Calculated properties

triclinic C₆H₄BClFIO₂ [P-1, no. 2] by r2SCAN+rVV10 → avg. Bader vol. (C) 10.7 Å3, avg. Bader vol. (H) 5.2 Å3, avg. Bader vol. (B) 2.0 Å3, avg. Bader vol. (O) 17.4 Å3, avg. Bader vol. (I) 29.5 Å3, avg. Bader vol. (Cl) 31.2 Å3
Ti3Ru5P4 [Pm] by r²SCAN → avg. Bader vol. (Ti) 9.6 Å3, avg. Bader vol. (Ru) 15.2 Å3, avg. Bader vol. (P) 14.3 Å3
low-temperature 4H-strontium manganite by r2SCAN+U → avg. Bader vol. (Sr) 15.7 Å3, avg. Bader vol. (Mn) 6.5 Å3, avg. Bader vol. (O) 12.1 Å3
CoIr [P2/m] by r²SCAN → avg. Bader vol. (Co) 9.5 Å3, avg. Bader vol. (Ir) 15.8 Å3
monoclinic Hf₄ZrIn [C2/m, no. 12] by r²SCAN → avg. Bader vol. (Hf) 21.9 Å3, avg. Bader vol. (Zr) 19.7 Å3, avg. Bader vol. (In) 25.8 Å3
monoclinic Pd₃Au₄Zn [C2/m, no. 12] by r²SCAN → avg. Bader vol. (Pd) 15.7 Å3, avg. Bader vol. (Au) 17.3 Å3, avg. Bader vol. (Zn) 11.8 Å3
Ag2Mo3Te3O16 [C2] by r²SCAN → avg. Bader vol. (Ag) 19.6 Å3, avg. Bader vol. (Mo) 9.1 Å3, avg. Bader vol. (Te) 17.3 Å3, avg. Bader vol. (O) 14.0 Å3
cubic Zr₆Os₇Ga₁₆ [Fm-3m, no. 225] by r²SCAN → avg. Bader vol. (Zr) 15.3 Å3, avg. Bader vol. (Os) 21.6 Å3, avg. Bader vol. (Ga) 14.3 Å3
tetragonal Li₂GdYF₈ [I-4, no. 82] by r²SCAN → avg. Bader vol. (Li) 3.1 Å3, avg. Bader vol. (Gd) 13.5 Å3, avg. Bader vol. (Y) 11.6 Å3, avg. Bader vol. (F) 14.3 Å3
triclinic K₂MgMo₂O₈·2H₂O [P-1, no. 2] by r²SCAN → avg. Bader vol. (K) 19.1 Å3, avg. Bader vol. (Mg) 4.8 Å3, avg. Bader vol. (Mo) 11.3 Å3, avg. Bader vol. (O) 17.7 Å3, avg. Bader vol. (H) 1.7 Å3
triclinic C₁₉H₁₄F₃N₃ [P-1, no. 2] by r2SCAN+rVV10 → avg. Bader vol. (C) 9.4 Å3, avg. Bader vol. (H) 6.6 Å3, avg. Bader vol. (N) 13.9 Å3, avg. Bader vol. (F) 15.3 Å3
orthorhombic La₂Ir₂Au [Immm, no. 71] by r²SCAN → avg. Bader vol. (La) 20.8 Å3, avg. Bader vol. (Ir) 23.8 Å3, avg. Bader vol. (Au) 24.0 Å3